DFT results

Be4Te3Se [P-43m] by DFT (LDA) (remark: doubtful: it includes the strain energy of another functional's geometry) -> excess enthalpy over a mechanical mixture of F-43m BeTe and F-43m BeSe 24.09 meV atom⁻¹